First-principles data

cubic Ti6IrZn intermetallic (Pm-3, no. 200) by r²SCAN => mean atoms-in-molecules (AIM) basin volume for Ti 12.8 Å³, mean atoms-in-molecules (AIM) basin volume for Ir 28.7 Å³, mean atoms-in-molecules (AIM) basin volume for Zn 21.4 Å³
RbGdCuTe3 (Cmcm) by r2SCAN+rVV10 => mean atoms-in-molecules (AIM) basin volume for Rb 28.5 Å³, mean atoms-in-molecules (AIM) basin volume for Gd 18.1 Å³, mean atoms-in-molecules (AIM) basin volume for Cu 16.4 Å³, mean atoms-in-molecules (AIM) basin volume for Te 44.5 Å³
monoclinic As1 Ca1 P1 (Cc, no. 9) by r²SCAN => mean atoms-in-molecules (AIM) basin volume for Ca 14.5 Å³, mean atoms-in-molecules (AIM) basin volume for As 27.3 Å³, mean atoms-in-molecules (AIM) basin volume for P 26.9 Å³
monoclinic La4RuRh intermetallic (P21/c, no. 14) by r²SCAN => mean atoms-in-molecules (AIM) basin volume for La 31.0 Å³, mean atoms-in-molecules (AIM) basin volume for Ru 35.5 Å³, mean atoms-in-molecules (AIM) basin volume for Rh 35.8 Å³
ZrRuZn2 (Pmmn) by r²SCAN => mean atoms-in-molecules (AIM) basin volume for Zr 13.4 Å³, mean atoms-in-molecules (AIM) basin volume for Ru 20.1 Å³, mean atoms-in-molecules (AIM) basin volume for Zn 14.4 Å³
orthorhombic Rh2Ga intermetallic (Pnma, no. 62) by r²SCAN => mean atoms-in-molecules (AIM) basin volume for Rh 15.3 Å³, mean atoms-in-molecules (AIM) basin volume for Ga 10.6 Å³
KZrSnF7 (Pmna) by r²SCAN => mean atoms-in-molecules (AIM) basin volume for K 20.7 Å³, mean atoms-in-molecules (AIM) basin volume for Zr 9.3 Å³, mean atoms-in-molecules (AIM) basin volume for Sn 23.4 Å³, mean atoms-in-molecules (AIM) basin volume for F 14.4 Å³
Ta4MoC4 (I4/m) by r²SCAN => mean atoms-in-molecules (AIM) basin volume for Ta 11.9 Å³, mean atoms-in-molecules (AIM) basin volume for Mo 15.5 Å³, mean atoms-in-molecules (AIM) basin volume for C 11.0 Å³